Compound & Symmetry & System & Method & Remark & Result \\
\hline
Pt3Al & Pm-3m & - & HSE06 & - & DOS within ~0.4 eV of E$_F$ 0.492 states/eV per atom \\
MoVS$_3$Se & Pmm2, #25 & phosphorus atom occupying a sulfur lattice site (site 2 of 3), 1 in every 12 substituted & r2SCAN+D3(BJ) & - & DOS within ~0.4 eV of E$_F$ 0.414 states/eV per atom \\
Mg$_4$YAg & Pmma, #51 & calcium atom occupying a magnesium lattice site (next to 2 Ag, 8 Mg and 2 Y), 1 in every 16 substituted & HSE06 & - & DOS within ~0.4 eV of E$_F$ 0.437 states/eV per atom \\
YFe$_2$GeP & I4mm, #107 & arsenic atom occupying a phosphorus lattice site, 1 in every 5 substituted & MN15-L & - & DOS within ~0.4 eV of E$_F$ 0.601 states/eV per atom \\
Nb$_2$C & P$\bar{3}$m1, #164 & gold atom occupying a niobium lattice site, 1 in every 18 substituted & rVV10 & - & DOS within ~0.4 eV of E$_F$ 0.445 states/eV per atom \\
Ti$_2$Co$_3$Ir & Pmn2$_1$, #31 & - & r²SCAN & - & DOS within ~0.4 eV of E$_F$ 0.886 states/eV per atom \\
PuH$_3$ & P6$_3$/mmc, #194 & carbon atom occupying a hydrogen lattice site (9-fold site), 16.7% C-doped & HSE06 & not the ground state & DOS within ~0.4 eV of E$_F$ 0.149 states/eV per atom; degree of spin polarisation around E$_F$ 71.20 %; total spin magnetic moment of the cell 9.032 Bohr magnetons; largest local magnetic moment (spin contribution) 3.948 Bohr magnetons \\
Ba$_2$TiTaO$_6$ & Fm$\bar{3}$m, #225 & - & WC & doubtful & DOS within ~0.4 eV of E$_F$ 0.217 states/eV per atom \\
Y$_2$IrPd$_3$Ga$_4$ & P$\bar{4}$m2, #115 & zinc atom occupying a gallium lattice site (site 2 of 3), 1 in every 12 substituted & BLYP & - & DOS within ~0.4 eV of E$_F$ 0.559 states/eV per atom \\
Sr$_2$Pd$_4$Sn$_3$As & P$\bar{4}$m2, #115 & neutral vacant tin site (4-fold site), 30-site supercell & HSE06 & - & DOS within ~0.4 eV of E$_F$ 0.384 states/eV per atom \\
Nb$_3$TiC$_2$Ge$_2$ & P3m1, #156 & - & HISS & - & DOS within ~0.4 eV of E$_F$ 0.356 states/eV per atom \\
Sc$_3$Co$_2$In$_4$ & P$\bar{6}$, #174 & neutral scandium antisite on the indium site (10-fold site), 27-site supercell & BEEF-vdW & - & DOS within ~0.4 eV of E$_F$ 0.644 states/eV per atom; degree of spin polarisation around E$_F$ -9.90 %; total spin magnetic moment of the cell 0.940 Bohr magnetons; largest local magnetic moment (spin contribution) 0.574 Bohr magnetons \\
Nb$_{10}$Si$_7$ & P$\bar{3}$1m, #162 & - & r2SCAN-L & - & DOS within ~0.4 eV of E$_F$ 0.499 states/eV per atom \\
ZrSnPt$_3$Se$_{10}$ & P3m1, #156 & neutral vacant platinum site (site 2 of 3), 45-site supercell & optB86b-vdW & - & DOS within ~0.4 eV of E$_F$ 0.326 states/eV per atom \\
BaBi$_2$As & C2/m, #12 & - & r²SCAN & - & DOS within ~0.4 eV of E$_F$ 0.242 states/eV per atom; E$_{mix}$ (ref. BaAs$_3$ and BaBi$_3$, both C2/m) 66.98 meV per atom \\
MnPdNiAu & I$\bar{4}$m2, #119 & - & mBEEF & doubtful & DOS within ~0.4 eV of E$_F$ 0.645 states/eV per atom; largest local magnetic moment (spin contribution) 4.081 Bohr magnetons \\
Fe$_6$BSiGe & P$\bar{6}$, #174 & - & LDA & - & DOS within ~0.4 eV of E$_F$ 0.735 states/eV per atom; degree of spin polarisation around E$_F$ -42.44 %; largest local magnetic moment (spin contribution) 2.197 Bohr magnetons \\
TaMo$_3$Se$_4$Te$_4$ & P1, #1 & neutral vacant selenium site (site 2 of 4), 24-site supercell & rVV10 & doubtful: it relaxed to a cell whose proportions differ from the given one's by over 8% & DOS within ~0.4 eV of E$_F$ 0.195 states/eV per atom \\
Ti$_4$Cu$_3$Al & P4mm, #99 & - & r²SCAN & - & DOS within ~0.4 eV of E$_F$ 0.508 states/eV per atom \\
Fe$_7$Pt$_3$Ni$_2$ & P2/m, #10 & - & HSE06 & - & DOS within ~0.4 eV of E$_F$ 0.268 states/eV per atom; degree of spin polarisation around E$_F$ -38.90 %; largest local magnetic moment (spin contribution) 3.477 Bohr magnetons \\
Ag$_5$Pb$_2$O$_6$ & P$\bar{3}$1m, #162 & neutral boron at an interstitial site, 26-site supercell & HSE12 & - & DOS within ~0.4 eV of E$_F$ 0.041 states/eV per atom \\
Ba$_2$CuO$_3$ & Immm, #71 & tantalum atom occupying a copper lattice site, 1 in every 5 substituted & rev-vdW-DF2 & - & DOS within ~0.4 eV of E$_F$ 0.153 states/eV per atom \\
CaMg$_2$Cu$_4$ & I4/mcm, #140 & - & HSE06 & - & DOS within ~0.4 eV of E$_F$ 0.338 states/eV per atom \\
Sc$_5$Pd$_4$Si$_6$ & C2/m, #12 & - & HISS & - & DOS within ~0.4 eV of E$_F$ 0.200 states/eV per atom \\